First-principles data

HfTa3C4 (hafnium tantalum carbide) (Pm-3m), (111) in-plane biaxial strain of +2%; PBE (remark: without LO-TO splitting); highest-frequency Γ mode without LO–TO splitting: 627 cm⁻¹
InAl5Sb6 (indium aluminum antimonide) (P31m); PBE; wavenumber of the lowest-lying optical phonon at the Brillouin zone centre (negative if imaginary): 43.17 cm⁻¹
cubic TiBaO3 (Pm-3m), under biaxial strain of +1.6% in the (001) plane, other dimensions fixed; PBEsol; energy difference ΔE with respect to the unstrained lattice: 7.600 meV atom⁻¹; avg. in-plane stress (+ = tension): 6.230 GPa
Ga2PAs (P3m1); LDA; calculated minimum vertical band gap: 0.760 eV; vs experiment: GaP0.5As0.5 (alloy, F-43m): smallest direct gap = 2.04 eV (polycrystal, 1e+17 carriers per cm³, 300 K, electroreflectance)
LiMgAuSn intermetallic (F-43m); optB88-vdW; E_form: -0.4 eV per atom
ZrTiO4 (zirconium titanium oxide) (I-4m2), +1.2% uniaxial deformation along [110]; PBEsol; mean atomic volume: 13 Å³/atom
ScGaB2N4 (Cm); PBEsol; mean distance between the scandium site and the 4 closest atoms: 2.007 angstrom
FeNiCdZn (Pmm2); PBE; maximum first-shell bond length around nickel: 2.961 angstrom
InScSiGeO7 (P1); PBE; calculated band gap E_g: 3.4 eV
LaLuO3 (lanthanum lutetium oxide) (P3m1), lattice fixed to that of LaGdO3; HSE06; calculated minimum vertical band gap: 5.850 eV; vs experiment: unstrained LaLuO3 (perovskite, Pnma): optical gap = 5.6 eV
W2CSi (R-3m); r2SCAN; mean atomic volume: 13 Å³/atom
CoZnO2 (cobalt zinc oxide) (Cm); PBEsol; E_form: -1.0 eV per atom
BaTeF6 (Fdd2), +2% uniaxial strain along [010], other dimensions held; r2SCAN; avg. NN distance r_NN: 2.125 angstrom; smallest first-neighbour distance of barium: 2.612 angstrom; maximum first-shell bond length around barium: 3.121 angstrom
WNbN2Cl2 (Cm), (100) in-plane biaxial strain of -2.4%; PBE+D3(BJ); lattice parameter a: 11.14 angstrom; lattice parameter b: 3.003 angstrom; c: 5.206 angstrom; mass density: 7.254 g cm⁻³; avg. NN distance r_NN: 2.167 angstrom; smallest first-neighbour distance of tungsten: 1.980 angstrom
NbMoC2 (niobium molybdenum carbide) (Pmm2), (001) in-plane biaxial strain of -0.5%; SCAN; density of electronic states g(E) within roughly 0.2 eV on either side of the Fermi level: 0.616 states/eV per atom; ⟨v_F⟩: 3.667 10⁵ m/s; energy difference ΔE with respect to the unstrained lattice: 1.122 meV atom⁻¹; avg. in-plane stress (+ = tension): -3.509 GPa
Pt2PdIrSi4 (platinum palladium iridium silicide) (Pm), lattice fixed to that of Pt2PdNiSi4; revTPSS; calculated band gap E_g: 0.0 eV